Simulation summary

| crystal | symmetry | case | theory | result |
|---|---|---|---|---|
| Be8OsV3 | P3m1 | (10-11)-oriented surface | DFT-r2SCAN | surface energy per unit area 3.20 J/m2 |
| Ti2AgC | P-3m1 | - | DFT-r2SCAN | incompressibility 130 GPa |
| Ti4C2O | C2/m | - | DFT-r2SCAN | average volume per atom 11.3 Å3/atom |
| BiOSc2 | P4/nmm | - | DFT-r2SCAN | shear modulus 38 GPa; elastic modulus (E) 100 GPa |
| CsScTe2 | I4/mcm | (110) surface | DFT-r2SCAN | surface energy per unit area 0.14 J/m2 |
| In2O5Si2 | Ibam | - | DFT-HSE06 | theoretical band gap Eg 2.59 eV |
| B12Hg2Ta3Ti4 | P-3m1 | (0001)-oriented surface | the study of adsorption in HSE06+D4 (starting from r2SCAN's structures) | HSE06-D4 Ead of O 2.17 eV |
| CrO4Sc | I41/amd | - | DFT-HSE06 | average volume per atom 11.6 Å3/atom |
| H8RuSr | I41/acd | - | DFT-r2SCAN | average volume per atom 9.2 Å3/atom |
| Ba9Sb2Te6 | R-3 | - | r2SCAN+rVV10 | net magnetic moment μ 0.00 μ_B/atom |
| O32Sc7V8Y | I-42m | - | DFT-HSE06 | average volume per atom 11.9 Å3/atom |
| B8Cu16Ga6S32ZnZr | P-4 | - | r2SCANh | theoretical band gap Eg 1.57 eV |
| SrIr2BeB | Fdd2 | neutral Sr vacancy | DFT-r2SCAN | change in net spin moment caused by a single vacancy 0.00 Bohr magnetons |
| Cd8Hg4InMg3S16 | P-4m2 | - | HSEsol | crystallographic density Dx 5.09 g/cc; formation energy with respect to competing phases 48 meV per atom |
| CrO18W5 | P21 | - | DFT-r2SCAN | net magnetic moment μ 0.00 μ_B/atom |
| Heusler GaRu2V | - | - | DFT-r2SCAN | net magnetic moment μ 0.00 μ_B/atom |
| D023 Al3Ti | I4/mmm | (116)-oriented surface | DFT-r2SCAN | WF 4.30 eV |
| FeNi13O14 | P-1 | neutral Ni vacancy (V_Ni) | r2SCAN+U | change in net spin moment caused by a single vacancy 0.00 Bohr magnetons |
| La4S4Se4Th | I-4 | - | r2SCAN+rVV10 | shear modulus 33.4 GPa; elastic modulus (E) 85.1 GPa |
| MoTaW2 | Fm-3m | (111)-oriented surface | DFT-r2SCAN | surface energy per unit area 3.65 J/m2 |
| Ga2InS4 | Imm2 | - | DFT-HSE06 | theoretical direct band gap 2.84 eV; theoretical band gap in the presence of spin-orbit coupling 2.74 eV |
| Cu3O4 | C2/m | - | r2SCAN+U+rVV10 | formation enthalpy -0.51 eV/atom |
| Ni8Pd | I4/mmm | (301) surface | DFT-r2SCAN | energy of oxygen adsorption with the regularized-restored SCAN (r²SCAN) functional 0.04 eV |
| Ge7HfSc2Te12 | C2/m | - | r2SCAN+rVV10 | incompressibility 39 GPa |
| K2ZrTe3 | C2/m | - | DFT-HSE06 | theoretical direct band gap 1.89 eV; theoretical band gap in the presence of spin-orbit coupling 1.49 eV |
| ordered W0.875Mo0.125 | R-3m | (13-41)-oriented surface | DFT-r2SCAN | surface energy per unit area 3.81 J/m2 |
| Co6GeSi | P-6m2 | - | DFT-r2SCAN | largest site-resolved magnetic moment 1.50 Bohr magnetons; saturation magnetization 1.10 T; absolute spin polarisation at the Fermi level 35 %; energy by which FM order is favored over the best competing order 10 meV per magnetic atom |
| Co3Ga5Ni4 | P3m1 | - | DFT-r2SCAN | crystallographic density Dx 9.07 g/cc; atomisation energy per atom 4.15 eV/atom; DOS at EF 0.515 per eV per atom |
| AgPN2 | I-42d | - | r2SCANh | net magnetic moment μ 0.00 μ_B/atom |
| Hf2N4Sc3 | C2/m | - | DFT-r2SCAN | theoretical band gap Eg 0.00 eV |
| CaCu4La | C2/m | - | DFT-r2SCAN | formation enthalpy -0.14 eV/atom |
| Al4GePd3 | R-3m | - | DFT-r2SCAN | formation enthalpy -0.57 eV/atom |